{"compound": "Ba4CoCuO6", "space_group": "C2/m, no. 12", "method": "HISS", "remark": "doubtful: the cell and its end members may not have kept one structure", "formation energy referenced to the Immm phases of Ba2CuO3 and Ba2CoO3 [meV per atom]": -59.67}